r²SCAN+rVV10 run on borosilicate glass with four B to 15 Si (modelled as Si30B8O72), reaction B-O + HF → B-F + H-O of one molecule with one B-O bond, at one 1.37 Å bond picked for a low transition state, with the attacked B bonded to 3 O, and the leaving O to 1 B and 1 Si at an angle of 124° to the bond (remark: this method missed its lab check on reaction energies; the glass is a bond-switching model) finished: energy of the product minus that of the free molecule plus the empty glass = -0.79 eV
optB88-vdW//rev-vdW-DF2 run on reaction Rh(Me-amd)(CO)2* + H* → Rh(CO)2* + HMe-amd* on Al/Rh-terminated RhAl(110), HMe-amd: N,N'-dimethylacetamidine, Me-amd: N,N'-dimethylacetamidinate (remark: this method puts whole depositions too far uphill) finished: reaction energy E_rxn, non-interacting separate adsorbates = -0.24 eV
r²SCAN+rVV10 run on amorphous WO3 with 4.1 OH per nm² (a model of tungsten's native oxide), reaction O-H* + Hf(MeCp)2Me(OMe) → O-Hf(MeCp)2Me* + MeOH (Hf(MeCp)2Me(OMe) = methoxo(methyl)bis(methylcyclopentadienyl)hafnium), 1.46 nm² cell (remark: not checked against measurements; one patch of a glass that a learned potential made) finished: ΔEr for forming the adsorbed products from the non-interacting reactants = -1.46 eV, ΔE_rxn (separated reactants → separated products) = -0.83 eV, energy required to desorb the gaseous product = 0.63 eV
rev-vdW-DF2 run on the reaction CHOH* → COH* + H* on Ru(10-11) (remark: not checked against measurements) finished: reaction energy E_rxn, non-interacting separate adsorbates = -1.10 eV